Simulation summary

[HSE06] cubic Ra₂PbHfO₆ (Fm3̄m): theoretical VBM–CBM gap = 3.47 eV
[HSE06] trigonal Cs₃CaHg₂Cl₉ (P3̄m1): theoretical minimum direct energy gap = 2.50 eV, theoretical energy gap including spin-orbit interaction = 2.41 eV, theoretical smallest direct gap including spin–orbit coupling (SOC) = 2.44 eV
[r²SCAN] tetragonal CrCo₂InC (P4/mmm): Im ε_inter at ħω = 3 eV = 8.8, Im ε_inter at ħω = 5 eV = 12
[r²SCAN + SOC] La2ZnZrO6 (R-3): hole-band spin splitting = 0.00 meV, valence-band spin-splitting coefficient α = 0.00 eV Å, energy separation of the spin-split conduction bands = 0.00 meV, spin-splitting parameter α of the conduction band = 0.00 eV Å
[r²SCAN+rVV10] orthorhombic Sr₃Al₂As₄ (Pnnm): mean atomic volume = 26.9 Å³ per atom
[r²SCAN] cubic Ba₄Bi₃ZnO₁₂ (Im3̄m): V_zz at the Ba nucleus = -4.75 ×10²¹ V/m², barium electric field gradient (EFG) asymmetry parameter = 0.00, magnitude of C_Q(Ba) = 27.1 MHz, highest NQR transition frequency for Ba = 13.6 MHz, V_zz at the Bi nucleus = -24.4 ×10²¹ V/m², bismuth electric field gradient (EFG) asymmetry parameter = 0.00
[r²SCAN] monoclinic Ba₂In₂Ge₂As (C2/m): reflectance (λ = 450 nm) = 48 %, reflectance (λ = 550 nm) = 51 %, reflectance (λ = 633 nm) = 48 %, reflectance (λ = 650 nm) = 48 %
[r²SCAN] Na2CaBiF8 (Pmmm): DOS at the Fermi level (SOC included) = 0.20 per eV per atom
[r²SCAN] tetragonal Sc₂Mg₂CuAu₂Zn (P4̄m2): shear modulus G = 39.3 GPa, elastic modulus = 103 GPa, transverse contraction ratio = 0.32, mass per unit volume = 7.82 g/cm3, K = 93.6 GPa, universal anisotropic index = 1.5
[r²SCAN] WMo (Cmmm): ρλ along the worst axis = 7.67 ×10⁻¹⁶ Ω m²
[r²SCAN+rVV10 shifted to the HSE06 gap] CaMgSe2 (Cmcm): real part of the refractive index for E ∥ a at 589 nm = 2.35, refractive index at 589 nm for light polarized along b = 2.39, real part of the refractive index for E ∥ c at 589 nm = 2.45
[r²SCAN] Pd12Ag3Sb (P4/mmm): mean atomic volume = 15.6 Å³ per atom